DFT results

the Zr5Al4(10-10) surface (space group #193) was studied in r2SCAN meta-GGA, where its surface energy per unit area equals 1.72 J/m².

Within r2SCAN meta-GGA, the Bi6IrO12(21-31) surface (space group #148) (remark: perhaps lowered by a distortion) is found to have a surface energy per unit area of 0.43 J/m².

the Co3Ir(20-21) surface (space group #194) was studied in r2SCAN meta-GGA, where its surface energy per unit area equals 2.46 J/m².

the Ti2Nb(20-21) surface (space group #191) was studied in r2SCAN meta-GGA, where its surface energy per unit area equals 2.09 J/m².

the Li2ZnGa(110) surface (space group #215) was studied in r2SCAN meta-GGA, where its surface energy per unit area equals 0.87 J/m².

The (01-11) surface of La14Ti12O45 (space group P-3) was studied in r2SCAN meta-GGA, where its surface energy per unit area equals 1.22 J/m².

Within r2SCAN+rVV10, the Cs2InSe2I(112) surface (space group #119) is found to have a surface energy per unit area of 0.34 J/m².

the niobium monoselenide(11-20) surface (space group #166) was studied in r2SCAN meta-GGA (remark: perhaps lowered by a distortion), where its surface energy per unit area equals 0.99 J/m².